DFT results

otherwise pristine GaP(001)-2×4 in the mixed-dimer model, reaction C2H5* → C2H5(g) (desorption of a radical) at a surface Ga atom, an adjacent P free of adsorbates, cell area 2.36 nm² by r2SCAN+rVV10 → initial-state length of the breaking Ga–C bond 1.98 Å